Simulation summary

Formula  Symmetry  System  Method  Substitution energy [eV]
LiCuGa2Se4  I-42m  Zn substituting for Ga, 1 in 10  r²SCAN  0.5